Computed values

Mg5S3TeSe [Imm2, No. 44] by PBEsol -> harmonic mean of the directional hole effective masses 0.387 m_0, GH 45.29 GPa, E_Hill 110.9 GPa, maximum zone-centre vibrational frequency of the computational cell 335.1 cm^-1, enthalpy of mixing ΔH_mix from the Immm end members Mg5S3Se2 and Mg5S3Te2 11.73 meV/atom, polycrystalline Poisson's ratio ν (Hill average) 0.224
Sr4MgZnAs4 [Cm] by PBEsol -> harmonic mean of the directional hole effective masses 0.278 m_0
K5Li3O4 [P-43m] by r2SCAN (remark: doubtful) -> harmonic mean of the directional hole effective masses 7.031 m_0
Rb2PoBr6 [Fm-3m, No. 225] by r2SCAN -> harmonic mean of the directional hole effective masses 1.833 m_0
Te2O3ClF [P1, No. 1] by r2SCAN+D3(BJ) (remark: doubtful) -> harmonic mean of the directional hole effective masses 3.106 m_0
ZrHf3S2Se6 [Pm, No. 6], free-standing 2D crystal, 1L nanosheet by r2SCAN+D3(BJ) -> harmonic mean of the directional hole effective masses 0.209 m_0
CdAt2 [P-3m1] by rev-vdW-DF2 -> harmonic mean of the directional hole effective masses 0.542 m_0, GH 7.86 GPa, E_Hill 20.51 GPa, elastic modulus C11 37.90 GPa, elastic modulus C12 15.01 GPa
CsSnBiI6 [P-31c] by r2SCAN -> harmonic mean of the directional hole effective masses 5.797 m_0
CaMg5P4 [P-3m1] by LDA -> harmonic mean of the directional hole effective masses 0.308 m_0
GaZn2PN4 [Pmn21, No. 31] by r2SCAN -> harmonic mean of the directional hole effective masses 1.077 m_0, GH 107.3 GPa, E_Hill 272.6 GPa, polycrystalline Poisson's ratio ν (Hill average) 0.271, isotropic aggregate VP 7.788 km/s, polycrystalline transverse sound velocity 4.368 km/s
Zn3BeSeTe3 [Cm, No. 8] by vdW-DF3-opt1 -> harmonic mean of the directional hole effective masses 0.278 m_0
CuSc2S2Te2O14 [P-1, No. 2] by PBEsol (remark: doubtful: a reported test of magnetic order or of stability may not show what is said of it) -> harmonic mean of the directional hole effective masses 3.560 m_0
Al2Se2Te [I41md, No. 109] by PBEsol (remark: doubtful) -> harmonic mean of the directional hole effective masses 0.518 m_0
Al8GaInAs8Sb2 [C2, No. 5] by PBEsol (remark: doubtful) -> harmonic mean of the directional hole effective masses 0.196 m_0
Sc2SrS3O [Cmc21, No. 36] by PBEsol -> harmonic mean of the directional hole effective masses 0.680 m_0, enthalpy of mixing ΔH_mix from the Cmcm end members SrSc2O4 and SrSc2S4 73.56 meV/atom
K2Li2SnTe4 [Fmm2] by LDA -> harmonic mean of the directional hole effective masses 0.615 m_0
InGaS2 (indium gallium sulfide) [P63mc, No. 186], free-standing 2D crystal, 1L nanosheet by r2SCAN+D4 -> harmonic mean of the directional hole effective masses 3.494 m_0
CrTe2I [C2/m, No. 12], free-standing 2D crystal, 2-layer slab by rVV10 (remark: doubtful) -> harmonic mean of the directional hole effective masses 0.927 m_0
MgCd3HgSeTe4 [P1] by TASK -> harmonic mean of the directional hole effective masses 0.325 m_0
In2SSe2 [C2/m, No. 12] by HISS (remark: doubtful) -> harmonic mean of the directional hole effective masses 0.699 m_0
CuBaPS4 [I-4, No. 82] by SCAN+rVV10 (remark: doubtful) -> harmonic mean of the directional hole effective masses 3.241 m_0
Yb6O6Se2S [P-31m, No. 162] by EV93 -> harmonic mean of the directional hole effective masses 0.733 m_0, median optical transition energy 7.537 eV
RbCsH2Cl4 [I422, No. 97] by r2SCAN (remark: doubtful) -> harmonic mean of the directional hole effective masses 1.556 m_0
Be4ZnCd3S2Te6 [Fmm2] by r2SCAN -> harmonic mean of the directional hole effective masses 0.320 m_0, enthalpy of mixing ΔH_mix from the Pmm2 end members Be2Cd2STe3 and Be2Zn2STe3 2.845 meV/atom